Calculations on the band of the antisymmetric N-C stretch of CH3 bonded to N (mixed with the rock of CH3 bonded to N; 3 modes per cell) at the reacting site after the step C-H* + Hf(NMe2)4 → C-Hf(NMe2)3* + HNMe2 on H-passivated diamond(111) with a single H on each top-layer C (simulation cell of 0.9 nm²) with r2SCAN+rVV10 (remark: the product may have lower forms) yield an average length of the stretching bonds of 1.450 Å, a Cartesian interatomic force constant along the bond of 20.0 eV/Å² and a participation of the named motion in the band of 77 %.
Calculations on a parallel bilayer of GaSe-type AlTe sliding from AbbA BccB to AbbA CaaC stacking (registry given bottom first, anions in caps) with rev-vdW-DF2 (remark: not checked against measurements; sensitive to the choice of valence shells) yield a shear domain wall energy γ_DW from the Frenkel-Kontorova model of 0.675 eV/nm, a tensile-type domain boundary energy (Frenkel-Kontorova) of 1.090 eV/nm and a tensile domain wall width (Frenkel-Kontorova model) of 6.37 nm.
Calculations on polar orthorhombic (Pca21) Hf0.5Zr0.5O2 with Gd on 12.5% of the cation sites and F on 6.25% of the anion sites (stress-free, one quasi-random Hf14Zr14Gd4O60F4 cell) with HSE06 (remark: not checked against measurements) yield a mean high-frequency relative permittivity of 4.37.
With r2SCAN with semicore states, we obtain for an In atom (bonded to 5 O at 2.04 to 2.31 Å) in amorphous InGaO_x (In/Ga = 3/1) (melt-quench model no. 7, without defects) (remark: such values missed their lab check, which had only other elements; a learned potential made the glass; the sign means little, as η is near 1) a ¹¹⁵In nuclear quadrupole coupling constant (C_Q) of -170 MHz.
With r²SCAN, we obtain for an O atom (bonded to 2 In and 2 Ga; 3.94 Å from the defect) at an O vacancy with one H 2.1 Å away (charge -1; as H on metal; the missing O was bonded to 1 Ga and 3 Zn; the metals nearest to the vacant site are Ga at 1.5 Å, Zn at 1.7 Å, Zn at 1.8 Å, Zn at 2.0 Å and Zn at 3.3 Å) in amorphous In-Ga-Zn oxide (In:Ga:Zn = 1:1:2) (remark: not checked against measurements; a learned potential made the glass; it may ionize in a larger cell; metals trap two of the electrons, and in HSE06 such forms are almost never as stable as charge +1; without the cell's charged background, about 0.2 eV higher per unit of positive charge; with the core hole its sign may differ) a ΔE_B(O 1s, initial state) with respect to the pristine-film O average of 0.57 eV and an initial-state O 1s core-level binding energy shift relative to the same atom in the defect-free structure of 0.01 eV.
With r2SCAN+rVV10, we obtain for a neutral In atom on Si's site in Br-covered Si(001)-2×1 (surface supercell of 2.36 nm²) (remark: this method missed its lab check) a layer-9-to-top-layer segregation energy, negative values favour segregation of -0.72 eV, an energy change on moving the atom from the ninth to the second layer of -0.18 eV, an energy change on moving the atom from the ninth to the third layer, between dimer rows of -0.31 eV, a segregation energy from the ninth to the third atomic layer (under a dimer row), negative if favourable of 0.07 eV, a segregation energy from layer 9 to layer 4 (between dimer rows), negative if favorable of -0.25 eV and a segregation energy from layer 9 to layer 4 (beneath a dimer row), negative if favorable of 0.14 eV.
With r2SCAN+rVV10, we obtain for an F atom (bonded to W, and to Ta of the surface; F-W 2.10 Å, F-surface Ta 2.13 Å; one of 4 alike) of intact adsorbed WF6 on bare cubic TaN(100), distorted (coverage 0.65 per nm²) (remark: the thin slab distorts; the surface is metastable, as it has a lower form; a lower magnetic state wasn't used; a bond of the surface opens) a Δz above the uppermost heavy atom of the adsorbate-free surface of 1.5 Å.
With r²SCAN, we obtain for F on As's site in zinc-blende GaAs (F-43m) (charge 0, C2v symmetry, atom: the defect's F, with 2 Ga as neighbours) a largest principal self-force constant with all other atoms frozen of 4.80 eV/Å², a middle eigenvalue of the on-site force-constant matrix with all other atoms held fixed of 2.56 eV/Å² and a lowest eigenvalue of the single-atom Hessian (all other atoms frozen) of 1.45 eV/Å².